DFT results

r2SCAN ΔSCF on r2SCAN+rVV10 geometries run on clean Ir(111), surface Ir atom (bonded to 9 Ir, and to O of the adsorbate; 0.1 Å above the adsorbate-free surface's top heavy atom) beside intact adsorbed AlMe2(OiPr), 0.98 nm⁻² coverage (remark: its lab check passed, but had no case like this; partly dissociated, with a bond stretched by over 18%) finished: core-level Ir 4f7/2 binding energy (from the Fermi level, calibrated to one measured line) = 60.73 eV, core-level Ir 4f7/2 binding-energy shift (relative to the substrate's own line) = -0.08 eV, initial-state part of the Ir 4f7/2 shift (relative to the substrate's own line) = -0.11 eV, final-state (screening) part of the Ir 4f7/2 shift (relative to the substrate's own line) = 0.03 eV